DFT results

PBEsol gives BaSnN2 (I-42d) a hole conductivity effective mass (directional harmonic mean) of 1.234 mₑ.
r2SCAN gives AgPtCu2 (P2/m) (3 + 3 superlattice) an average DOS within approximately ±0.4 eV of the Fermi level of 0.330 states/eV per atom.
PET-OMat-S (machine-learned potential) gives MgZnSbN3 (Cm) (1 + 1 superlattice) a bulk elastic modulus of 117 GPa.
PBEsol gives TiWCoAg (Pm) a heat of formation of 0.12 eV/atom.
r²SCAN+rVV10 predicts that ScNiGa (Imma) has an average DOS within approximately ±0.4 eV of the Fermi level of 0.626 states/eV per atom.
r2SCAN predicts that LaZrScSi (Amm2) (1/1 superlattice) has an avg. distance from Sc to its 10 NNs of 3.124 Å.
r2SCAN predicts that Cr2Rh (Fd-3m) has an atomic volume of 12.1 Å3/atom.
r2SCAN gives Y2NiRh (Pmmn) (2 + 2 superlattice) an avg. distance from Rh to its 8 NNs of 2.805 Å.
PBEsol gives Ca2PdIrIn (Pmmn) (2/2 superlattice) an atomic volume of 22.0 Å3/atom.
MEAM (force field) gives Mn5Fe (Cmmm) a bulk elastic modulus of 141 GPa.
HSE06 predicts that MnRhCoGa (F-43m) has a computed energy gap of 0.00 eV.
SevenNet-0 (machine-learned potential) gives CoSnPb (P4/mbm) (1 + 1 superlattice) a bulk elastic modulus of 61 GPa.
r2SCAN predicts that Hf2Ir3 (I4/mmm) has a heat of formation of -0.80 eV/atom.
BEEF-vdW predicts that Ti2W2Co2CuAg (Pm) (1 + 1 superlattice) (remark: doubtful: it includes the strain energy of another functional's geometry) has a heat of formation of 0.16 eV/atom.
LDA gives YPtNiIn (P63mc) an average DOS within approximately ±0.4 eV of the Fermi level of 0.602 states/eV per atom.
HSE06 gives ordered MnAl0.5Ga0.5 (P4/mmm) (remark: doubtful: it includes the strain energy of another functional's geometry) a heat of formation of 0.03 eV/atom.
optB88-vdW gives PbSnTeSe (Cm) a computed energy gap of 0.59 eV.
r2SCAN gives TiNiSi-type MnCoGe a reflectance (589 nm) of 56.00 %, an index of refraction at 589 nm of 3.441, an index of refraction at 193 nm of 1.832 and an Im(ñ) at 193 nm of 1.912.
LDA predicts that HfPdRuCu (P4/mmm) (1/1 superlattice) has an average DOS within approximately ±0.4 eV of the Fermi level of 0.586 states/eV per atom.
AM05 predicts that LaRuGe (P4/nmm) (remark: doubtful: it includes the strain energy of another functional's geometry) has a heat of formation of -0.66 eV/atom.
HSE06 gives PbSeS (P2/m) (1/1 superlattice) an atomic volume of 30.1 Å3/atom.
r2SCAN predicts that Ti2AgAu (Pmm2) (3/3 superlattice) has an avg. distance from Au to its 12 NNs of 2.880 Å.
r²SCAN+rVV10 predicts that MoWRhCo (Pmmm) (1/1 superlattice) has a heat of formation of 0.01 eV/atom.
PBEsol predicts that Eu2Li2Te2HF (P21/m) (2 + 2 superlattice) has an atomic volume of 20.1 Å3/atom.
PBEsol predicts that Co2PtPdCuSi (Pmm2) (1 + 1 superlattice) has a heat of formation of 0.04 eV/atom.
LAK gives CdPbAs2 (I-42d) a computed energy gap of 0.00 eV.
MACE-MPA-0 (machine-learned potential) gives La2Y2PTeSe2 (P2/m) (2 + 2 superlattice) a bulk elastic modulus of 67 GPa.
MACE-MPA-0 (machine-learned potential) predicts that rocksalt InSe (Fm-3m) has a modulus of rigidity (Hill average) of 16.20 GPa, an aggregate Young's modulus Y (VRH) of 42.02 GPa, an elastic modulus C11 of 69.11 GPa, an elastic modulus C12 of 17.16 GPa, an elastic modulus C44 of 11.70 GPa and a ν_VRH of 0.297.
PBEsol+D3(BJ) gives HgSnSe (Cmme) a reflectance (589 nm) of 60.13 %, an index of refraction at 589 nm of 4.248, an Im(ñ) at 589 nm of 3.883, an index of refraction at 193 nm of 0.983 and an Im(ñ) at 193 nm of 1.608.
sX-LDA gives NbGeO4 (P-421m) (2/2 superlattice) a computed energy gap of 0.00 eV.
PBEsol predicts that MnCoN2 (P-4m2) (4/4 superlattice) has an atomic volume of 9.3 Å3/atom.
MACE-MPA-0 (machine-learned potential) predicts that CuPdSn (I4/mmm) has an atomic volume of 17.2 Å3/atom.